DFT results

cubic nickel monoaluminide (#221), vacancy-mediated Zn diffusion, on Al's site, paired with a vacancy of Al, rich limits set by the pure elements or spontaneous vacancies, ignoring other compounds by optB86b-vdW on r²SCAN geometries (remark: the same calculation in r2SCAN missed its lab check; an upper bound; diffusion in real samples may be far faster) -> activation energy of diffusion with equilibrium vacancies (Ni-rich) 2.62 eV, activation energy of diffusion with equilibrium vacancies (Al-rich) 3.68 eV
3C-silicon carbide (#216), C-site Ti by G0W0 from r²SCAN + r²SCAN relaxation energies (remark: less sure for a partly filled d or f shell; a lower state may be missing; not converged with the cell's size; not checked against measurements) -> transition level above valence band (+2/+1) 1.78 eV, transition level above valence band (+1/0) 2.18 eV [measured: SiC (4H, P63mc): defect level below the conduction band = 0.17 eV (for Ti, donor, deeper of two levels)]